intermediate in the aqueous cleavage of the Si-O bond of Si(OSiH3)(OH)2-OSiH3 (a cluster model of SiO2) by OH⁻ with N(CH3)4⁺, 3 further explicit waters, etchant at 1 mol/L, its parts already together, associative path; at this point: adduct
functional: B3LYP-D4/C-PCM
Si–O distance to the leaving group: 1.792 Å

third transition state in the aqueous cleavage of the Si-O bond of SiF3-OSi(OH)3 (a cluster model of SiO2) by water (helped by NH4⁺), 3 further explicit waters, etchant at 1 mol/L, associative path; at this point: H transfer
functional: B3LYP-D4/C-PCM
Si–O distance to the leaving group: 1.833 Å
magnitude of the unstable-mode frequency: 331 cm⁻¹

an intermediate of the gas-phase silylation Ir(acac)(cod) + Si2H6 → Ir(SiH3)(cod) + SiH3OC(CH3)(CHC(CH3)(O)), singlet, whose only reacting bonds are the old Ir-O and the new Ir-Si; acac: acetylacetonate, cod: 1,5-cyclooctadiene
functional: ωB97X-D3(BJ)
Si–O distance (bond formed in the reaction): 2.80 Å
Si–O Mayer BO (bond made in the reaction): 0.03

first transition state in the aqueous cleavage of the Si-O bond of Si(OH)3-OAs(OH)2 (a cluster model of arsenic-doped oxide) by water, 3 further explicit waters, in pure water, associative path; at this point: Si-O forms
functional: B3LYP-D4/C-PCM
Si–O distance to the leaving group: 1.688 Å
magnitude of the unstable-mode frequency: 136 cm⁻¹
length of the partially formed Si-O bond: 2.379 Å
angle of the bond being formed to the leaving-group bond: 176 °

third intermediate in the aqueous cleavage of the Si-O bond of Si(NH2)3-OSiH3 (a cluster model of silicon oxynitride) by water (helped by H3PO4), 3 further explicit waters, etchant at 1 mol/L, associative path; at this point: adduct
functional: B3LYP-D4/C-PCM
Si–O distance to the leaving group: 1.645 Å

second transition state in the aqueous cleavage of the Si-O bond of Si(CH3)2(OH)-OH (a cluster model of a low-k organosilicate) by F⁻, 3 further explicit waters, etchant at 1 mol/L, associative path; at this point: Si-O breaks
functional: B3LYP-D4/C-PCM
Si–O distance to the leaving group: 2.564 Å
magnitude of the unstable-mode frequency: 95 cm⁻¹

transition state 2 of the Si(OH)3-OSi(OH)3 + HF2⁻ reaction in aqueous solution (Si–O scission, cluster model of SiO2), no further explicit waters, etchant at 1 mol/L, associative path; at this point: Si-O breaks and H transfer
functional: B3LYP-D4/C-PCM
Si–O distance to the leaving group: 2.175 Å
magnitude of the unstable-mode frequency: 152 cm⁻¹

second transition state in the aqueous cleavage of the Si-O bond of Si(NHSiH3)(OSiH3)(OH)-OSiH3 (a cluster model of silicon oxynitride) by water (helped by H3PO4), 3 further explicit waters, etchant at 1 mol/L, associative path; at this point: 2 H transfers
functional: B3LYP-D4/C-PCM
Si–O distance to the leaving group: 1.640 Å
magnitude of the unstable-mode frequency: 497 cm⁻¹

the first transition state in the aqueous cleavage of the Si-O bond of Si(CH3)2(OH)-OSi(OH)3 (a cluster model of a low-k organosilicate) by water (helped by H3PO4), 3 further explicit waters, etchant at 1 mol/L, associative path; at this point: Si-O forms and H transfer
functional: B3LYP-D4/C-PCM
Si–O distance to the leaving group: 1.897 Å
magnitude of the unstable-mode frequency: 124 cm⁻¹
length of the partially formed Si-O bond: 2.178 Å
angle of the bond being formed to the leaving-group bond: 177 °

the second transition state in the aqueous cleavage of the Si-O bond of Si(OSiH3)(OH)2-OSiH3 (a cluster model of SiO2) by H2SO4, 3 further explicit waters, etchant at 1 mol/L, its parts already together, associative path; at this point: Si-O breaks
functional: B3LYP-D4/C-PCM
Si–O distance to the leaving group: 2.367 Å
magnitude of the unstable-mode frequency: 109 cm⁻¹

first transition state in the aqueous cleavage of the Si-O bond of SiH3-OH by HF2⁻, 3 further explicit waters, etchant at 1 mol/L, associative path; at this point: Si-F forms and 2 H transfers
functional: B3LYP-D4/C-PCM
Si–O distance to the leaving group: 1.678 Å
magnitude of the unstable-mode frequency: 151 cm⁻¹
length of the partially formed Si-F bond: 2.181 Å
angle of the bond being formed to the leaving-group bond: 84 °

the transition state of the gas-phase reaction Si(OCH3)3(CH2CH2CH3) + SiF(OSiH3)3 → SiF(OCH3)2(CH2CH2CH3) + Si(OCH3)(OSiH3)3, singlet path; second reactant: a molecular model of a fluoride; surface modeled: silica
functional: ωB97X-D3(BJ)
bond-breaking Si···O distance: 1.93 Å
Mayer bond order of the breaking Si–O bond: 0.50
bond-breaking Si···F distance: 2.24 Å
Mayer bond order of the breaking Si–F bond: 0.23
r_Si–F (forming bond): 1.77 Å
Mayer bond order (MBO) of the Si–F bond being formed: 0.71

gaseous Si(OMe)3(OEt), name: ethoxytrimethoxysilane
functional: ωB97X-D3(BJ)
Si–O distance (center to ligand): 1.630 Å
smallest angle between two Si–O bonds at the same Si atom: 107 °
maximum bond angle θ(O-Si-O): 115 °

first intermediate in the aqueous cleavage of the Si-O bond of Si(CH=CH2)(OH)2-OSiH3 (a cluster model of a low-k film or a silane's monolayer) by HF, 3 further explicit waters, etchant at 1 mol/L, associative path; at this point: adduct
functional: B3LYP-D4/C-PCM
Si–O distance to the leaving group: 1.796 Å
Si–F distance to the incoming group: 1.764 Å
entering group–reaction centre–leaving group bond angle: 175 °

first transition state in the aqueous cleavage of the Si-O bond of Si(NH2)3-OSiH3 (a cluster model of silicon oxynitride) by HF, 3 further explicit waters, etchant at 1 mol/L, associative path; at this point: Si-O forms and H transfer
functional: B3LYP-D4/C-PCM
Si–O distance to the leaving group: 1.671 Å
magnitude of the unstable-mode frequency: 88 cm⁻¹
length of the partially formed Si-O bond: 2.221 Å
angle of the bond being formed to the leaving-group bond: 174 °

product complex for Si(CH3)3(OCH3) + HOSiH2OSiH2OH → Si(CH3)3(OSiH2OSiH2OH) + CH3OH in the gas phase, singlet; path: proton relay through the neighboring OH; second reactant: a molecular model of a pair of neighbouring silanols; surface modeled: silica
functional: ωB97X-D3(BJ)
Si–O distance (bond broken in the reaction): 3.81 Å
bond order (Mayer) of the Si–O bond broken on going from reactants to products: 0.00
H-O distance (shorter bond that the reaction breaks): 2.90 Å
H-O Mayer bond order (shorter bond that the reaction breaks): 0.00
H-O distance (longer bond that the reaction breaks): 3.11 Å
H-O Mayer bond order (longer bond that the reaction breaks): 0.00

TS for the gas-phase reaction of Si(CH3)3(OCH3) with SiH(OSiH3)3 to give SiH(CH3)3 and Si(OCH3)(OSiH3)3, singlet path; second reactant: a molecular model of a hydride; surface modeled: silica
functional: ωB97X-D3(BJ)
r_Si–O (forming bond): 1.73 Å
Mayer bond order (MBO) of the Si–O bond being formed: 0.84

third transition state in the aqueous cleavage of the Si-O bond of Si(OH)-O at a corner of the prism Si6O9, on the edge between its two triangles, whose other corners bear H (a cluster model of SiO2) by HF2⁻, 3 further explicit waters, etchant at 1 mol/L, associative path; at this point: Si-O breaks and H transfer
functional: B3LYP-D4/C-PCM
Si–O distance to the leaving group: 1.969 Å
magnitude of the unstable-mode frequency: 624 cm⁻¹

transition state in the aqueous cleavage of the Si-O bond of Si(CH3)3-OSi(OH)3 (a cluster model of a silylated oxide or low-k film) by NH3, 3 further explicit waters, etchant at 1 mol/L, direct path with no adduct; at this point: Si-N forms and Si-O breaks
functional: B3LYP-D4/C-PCM
Si–O distance to the leaving group: 2.819 Å
magnitude of the unstable-mode frequency: 60 cm⁻¹
length of the partially formed Si-N bond: 1.919 Å
angle of the bond being formed to the leaving-group bond: 178 °

first transition state in the aqueous cleavage of the Si-O bond of Si(OH)F2-OSiH3 (a cluster model of SiO2) by water (helped by acetic acid), 3 further explicit waters, etchant at 1 mol/L, associative path; at this point: Si-O forms
functional: B3LYP-D4/C-PCM
Si–O distance to the leaving group: 1.616 Å
magnitude of the unstable-mode frequency: 165 cm⁻¹
length of the partially formed Si-O bond: 2.274 Å
angle of the bond being formed to the leaving-group bond: 83 °